At the DFT (r2SCAN) level, klockmannite CuSe [P63/mmc] shows a binding energy per atom relative to free atoms of 3.39 eV per atom. Experiment gives CuSe (P63/mmc) a cohesive energy of 603 kJ/mol, or 3.12 eV per atom (heats of formation).
At the r²SCAN+rVV10 level, PbCl2-type BaBr2 shows a binding energy per atom relative to free atoms of 4.29 eV per atom. In the lab, BaBr2 (Pnma) shows a cohesive energy of 275.8 kcal/mol.
According to DFT (r2SCAN), orthorhombic PtSi has a binding energy per atom relative to free atoms of 5.85 eV per atom.
At the DFT (r2SCAN) level, orthorhombic MnGdO3 shows a binding energy per atom relative to free atoms of 6.12 eV per atom.
At the DFT (r2SCAN) level, Ca4LaO(BO3)3 [Cm] shows a binding energy per atom relative to free atoms of 6.49 eV per atom.
At the DFT (r2SCAN) level, defect chalcopyrite In2CdTe4 shows a binding energy per atom relative to free atoms of 2.65 eV per atom.
At the DFT (r2SCAN) level, InCsCl3 [I4/m] shows a binding energy per atom relative to free atoms of 3.11 eV per atom.
At the DFT (r2SCAN) level, wurtzite ZnO shows a binding energy per atom relative to free atoms of 3.79 eV per atom. When ZnO (P63mc) is measured, the cohesive energy is 174 kcal/mol, or 3.77 eV per atom.
According to r²SCAN+rVV10, iridarsenite (IrAs2) [P21/c] has a binding energy per atom relative to free atoms of 5.13 eV per atom.
According to r²SCAN+rVV10, GaLiS2 [Pna21] has a binding energy per atom relative to free atoms of 3.89 eV per atom.
At the DFT (r2SCAN) level, SeO2 [P42/mbc] shows a binding energy per atom relative to free atoms of 3.42 eV per atom.
According to DFT (r2SCAN), mullite-type Fe4Bi2O9 has a binding energy per atom relative to free atoms of 4.79 eV per atom.
At the r²SCAN+rVV10 level, SnAu2K2S4 [P-1] shows a binding energy per atom relative to free atoms of 3.59 eV per atom.
At the r²SCAN+rVV10 level, CoF2 [P42/mnm] shows a binding energy per atom relative to free atoms of 4.51 eV per atom. As measured, it has a cohesive energy of 4.37 eV per atom (heats of formation).
At the RPA level, C14 Mn2Sc [P63/mmc] (with r2SCAN cell and atomic positions) shows a binding energy per atom relative to free atoms of 3.05 eV per atom.
According to r²SCAN+rVV10, chalcopyrite-type ZnSiP2 has a binding energy per atom relative to free atoms of 3.79 eV per atom.
At the DFT (r2SCAN) level, InF3 [R-3c] shows a binding energy per atom relative to free atoms of 4.06 eV per atom. Measurements on InF3 (R-3c) find a cohesive energy of 4.31 eV per atom (heats of formation).
At the r²SCAN+rVV10 level, La2O2Te [I4/mmm] shows a binding energy per atom relative to free atoms of 6.67 eV per atom.
According to r²SCAN+rVV10, Nb3CuO8 [P21/c] has a binding energy per atom relative to free atoms of 6.55 eV per atom.
At the DFT (r2SCAN) level, hexagonal La2O3 shows a binding energy per atom relative to free atoms of 6.96 eV per atom. When it is measured, the cohesive energy is 7.0141 eV per atom (0 K).
At the DFT (r2SCAN) level, β-K2SO4-type Tl2SeO4 shows a binding energy per atom relative to free atoms of 3.49 eV per atom.
According to DFT (r2SCAN), V5Ge3 [I4/mcm] has a binding energy per atom relative to free atoms of 4.80 eV per atom.
According to DFT (r2SCAN), B2 TlCl has a binding energy per atom relative to free atoms of 2.85 eV per atom. When TlCl (Pm-3m) is measured, the cohesive energy is 508 kJ/mol (heats of formation).
At the DFT (r2SCAN) level, Li2O [Fm-3m] shows a binding energy per atom relative to free atoms of 3.97 eV per atom. When it is measured, the cohesive energy is 4.01 eV per atom (heats of formation).